Calculated properties

Compound  Space group  Case  Functional  Remark  Result
Nb2N  P-31m  interstitial Pt  PBEsol on r2SCAN geometries  not checked against measurements; a lower, disordered structure isn't counted  heat of solution of Pt from bulk platinum 5.71 eV
Al3Sc  Pm-3m  Be on Sc's site, rich limits set by the pure elements or spontaneous vacancies, ignoring other compounds  r²SCAN  not checked against measurements  solution energy of Be under Al-rich conditions, relative to bulk Be 1.65 eV; solution energy of Be under Sc-rich conditions, relative to bulk Be 3.62 eV
Ni2Al3  P-3m1  platinum substituting for nickel (Pt_{Ni})  r²SCAN  not checked against measurements  defect formation energy of dissolved Pt, chemical potentials fixed by bulk Pt and bulk Ni -0.90 eV
ZrB2 (zirconium boride)  P6/mmm  carbon interstitial (C_{i}), C in its ground-state site, adjacent to 2 B, carbon reference state: diamond  PBEsol on rescaled r2SCAN geometries  not checked against measurements  solution energy without ZPE correction 4.57 eV
interstitial Ta atom in amorphous hydrogenated silicon carbonitride, a-SiCN:H, containing 39 at.% H  -  +2 charge state, Fermi level at the middle of the gap, averaged over supercells using the most stable site in each  r2SCAN+rVV10 on r2SCAN geometries  not checked against measurements; the glass is a bond-switching model; the glass settled further in some cells  incorporation energy with respect to bulk Ta 3.93 eV; E_sol (ref. free Ta atom) -4.37 eV
interstitial Ti atom in amorphous hydrogenated silicon carbonitride, a-SiCN:H, containing 39 at.% H  -  charge state 0, ground-state site in each structural model, averaged over models  PBEsol on r2SCAN geometries  not checked against measurements; the glass is a bond-switching model; this method may prefer other sites  incorporation energy with respect to bulk Ti 0.65 eV; E_sol (ref. free Ti atom) -5.17 eV
excess Au atom in non-crystalline Si2N2O  -  charge state 0, ground-state site in each structural model, averaged over models  r2SCAN+rVV10 on r2SCAN geometries  not checked against measurements; a learned potential made the glass; charge or spin leaves the guest in some cells  incorporation energy with respect to bulk Au 2.33 eV; E_sol (ref. free Au atom) -1.49 eV
Ni2Si (dinickel silicide)  Pnma  osmium interstitial (Os_{i})  optB86b-vdW on r2SCAN geometries  not checked against measurements; it pushes an atom of Ni off its site  heat of solution of Os from bulk osmium 3.58 eV
an extra Ag atom in amorphous SiO2 of ordinary density, built by bond switching  -  charge +1, Fermi level at mid-gap, mean over cells' lowest sites  DD-PBE0 on r2SCAN geometries  not checked against measurements; the glass is a bond-switching model  E_sol (ref. free Ag atom) -1.59 eV
an extra Ag atom in phosphosilicate glass with one P to eight Si  -  charge -1, Fermi level at mid-gap, mean over cells' lowest sites  PBEsol on r2SCAN geometries  not checked against measurements; the glass is a bond-switching model  incorporation energy with respect to bulk Ag 3.50 eV; E_sol (ref. free Ag atom) 0.41 eV
B-doped silica glass with B/Si = 4/15 (simulated as Si30B8O72)  -  one CO2 molecule, site of lowest insertion energy in one supercell, nearest atom of the unperturbed glass 3.32 Å from its center, tightest contact O–O 3.08 Å  PBE0-D3(BJ) on r2SCAN+rVV10 geometries  not checked against measurements; the glass is a bond-switching model  binding energy of the dissolved species in the host (free gas as zero, negative if bound) -0.41 eV
VN  P-6m2  Bi on V's site, rich limits set by the pure elements or spontaneous vacancies, ignoring other compounds  optB86b-vdW on r2SCAN geometries  not checked against measurements  solution energy of Bi under V-rich conditions, relative to bulk Bi 9.45 eV; solution energy of Bi under N-rich conditions, relative to bulk Bi 6.72 eV
Mo2N (dimolybdenum nitride)  I4_1/amd  sodium substituting for molybdenum (Na_{Mo})  r²SCAN  not checked against measurements; the host's order may not be its lowest; the perfect host can distort, which makes this less sure; the ideal crystal is unstable in this method; may not be converged with the cell's size  defect formation energy of dissolved Na, chemical potentials fixed by bulk Na and bulk Mo 0.17 eV
excess Nb atom in non-crystalline Ti35Al15N50  -  relaxation started from the biggest holes in the network, averaged over sites  RPBE on r2SCAN geometries  not checked against measurements; a learned potential made the glass; an estimate, as the glass settled further at some sites  incorporation energy with respect to bulk Nb 0.52 eV
amorphous-phase Sc2O3  -  one Ne atom, lowest-energy site in one cell, centered 2.21 Å from the nearest atom of the pristine glass, shortest contact Ne–Sc 2.28 Å  PBE0-D3(BJ) on r2SCAN+rVV10 geometries  not checked against measurements; a learned potential made the glass  binding energy of the dissolved species in the host (free gas as zero, negative if bound) 1.29 eV
Ti2AlC  P6_3/mmc  fluorine trapped by the titanium vacancy, F with 3 Ti neighbors, one Al vacates its site to form the antisite Al_Ti, incl. vacancy formation, μ_F from F2(g), μ_Ti from pure Ti  PBEsol on rescaled r2SCAN geometries  not checked against measurements  solution energy without ZPE correction -0.27 eV; ZPE-corrected solution energy (ZPE from r2SCAN) -0.24 eV
Ti5Si3 (pentatitanium trisilicide)  P6_3/mcm  iron substituting for silicon (Fe_{Si}), chemical-potential range limited by precipitation of the pure elements or by vacancies forming spontaneously, without other compounds as competing phases  PBEsol on r2SCAN geometries  not checked against measurements  solution energy of Fe under Ti-rich conditions, relative to bulk Fe 0.13 eV; solution energy of Fe under Si-rich conditions, relative to bulk Fe 2.37 eV
W2C (tungsten hemicarbide)  P-31m  gallium substituting for tungsten (Ga_{W}), chemical-potential range limited by precipitation of the pure elements or by vacancies forming spontaneously, without other compounds as competing phases  r²SCAN  not checked against measurements  solution energy of Ga under W-rich conditions, relative to bulk Ga 1.62 eV; solution energy of Ga under C-rich conditions, relative to bulk Ga 1.57 eV
MoSi2  I4/mmm  interstitial Nb  RPBE on r2SCAN geometries  not checked against measurements; may not be converged with the cell's size; it pushes an atom of Mo off its site  heat of solution of Nb from bulk niobium 6.70 eV
TaN (tantalum(III) nitride)  P-62m  bromine interstitial (Br_{i}), lowest-energy site, Br kicks out N and occupies its site, Br coordinated by 5 Ta and 4 N, host N displaced off-lattice, Br referenced to gas-phase Br2  RPBE on rescaled r2SCAN geometries  not checked against measurements; the small cell strains the interstitial, raising its energy  solution energy without ZPE correction 9.05 eV; ZPE-corrected solution energy (ZPE from r2SCAN) 9.10 eV
Ta2C (ditantalum carbide)  P-3m1  chlorine interstitial (Cl_{i}), lowest-energy site, Cl referenced to HCl with H2 as by-product  r2SCAN+rVV10 on rescaled r2SCAN geometries  not checked against measurements; the lowest interstitial has a host atom off its site, which may take a high barrier to reach; in the undisturbed crystal it would dissolve less, bind to vacancies more strongly and perhaps move faster  solution energy without ZPE correction 5.46 eV; ZPE-corrected solution energy (ZPE from r2SCAN) 5.48 eV
Nb4N3  I4/mmm  tin substituting for niobium (Sn_{Nb}), most favorable crystallographically distinct site  r²SCAN  not checked against measurements  defect formation energy of dissolved Sn, chemical potentials fixed by bulk Sn and bulk Nb 4.33 eV
excess Cr atom in non-crystalline Si3N4  -  +3 charge state, Fermi level at the middle of the gap, averaged over supercells using the most stable site in each  HSE06 on r2SCAN geometries  not checked against measurements; a learned potential made the glass; the guest binds to a flaw of the glass in some cells; the glass settled further in some cells  E_sol (ref. free Cr atom) -1.15 eV
ScAl  Pm-3m  W on Al's site  r²SCAN  not checked against measurements  defect formation energy of dissolved W, chemical potentials fixed by bulk W and bulk Al 0.55 eV
excess Ge atom in non-crystalline Hf41Si11N48  -  relaxation started from the biggest holes in the network, averaged over sites  RPBE on r2SCAN geometries  not checked against measurements; a learned potential made the glass  incorporation energy with respect to bulk Ge 1.00 eV
excess Mg atom in non-crystalline Ru70Ta30  -  relaxation started from the biggest holes in the network, averaged over sites  PBEsol on r2SCAN geometries  not checked against measurements; a learned potential made the glass  incorporation energy with respect to bulk Mg 0.66 eV
TiN (titanium(III) nitride)  Fm-3m  gallium substituting for nitrogen (Ga_{N}), chemical-potential range limited by precipitation of the pure elements or by vacancies forming spontaneously, without other compounds as competing phases  optB86b-vdW on r2SCAN geometries  not checked against measurements  solution energy of Ga under Ti-rich conditions, relative to bulk Ga 4.41 eV; solution energy of Ga under N-rich conditions, relative to bulk Ga 6.93 eV
an extra Ni atom in hydrogenated amorphous carbon (a-C:H) with 36% H  -  charge +2, Fermi level at mid-gap, mean over cells' lowest sites  r²SCAN  not checked against measurements; the glass is a bond-switching model; charge or spin leaves the guest in some cells; an electronic state is unsure  incorporation energy with respect to bulk Ni 4.76 eV; E_sol (ref. free Ni atom) 0.16 eV
TiSi (titanium monosilicide)  Pnma  tin interstitial (Sn_{i})  RPBE on r2SCAN geometries  not checked against measurements; it pushes an atom of Si off its site  heat of solution of Sn from bulk tin 5.50 eV
V2N (divanadium nitride)  P-31m  lithium substituting for vanadium (Li_{V})  optB86b-vdW on r2SCAN geometries  not checked against measurements  defect formation energy of dissolved Li, chemical potentials fixed by bulk Li and bulk V 1.26 eV
one extra Y atom in 7% F fluorosilicate glass (SiOF)  -  charge state 0, ground-state site in each structural model, averaged over models  DD-PBE0 on r2SCAN geometries  not checked against measurements; the glass is a bond-switching model; charge or spin leaves the guest in some cells  E_sol (ref. free Y atom) -2.89 eV
amorphous La2Si2O7  -  one Ne atom, at one cell's lowest site, centred 2.6 Å from the nearest atom of the undisturbed glass, closest contact Ne to O 2.61 Å  rev-vdW-DF2 on r2SCAN+rVV10 geometries  not checked against measurements; a learned potential made the glass; bonds of the glass change; counted from a lower form of the glass; a structure isn't fully relaxed  binding energy of the dissolved species in the host (free gas as zero, negative if bound) 0.15 eV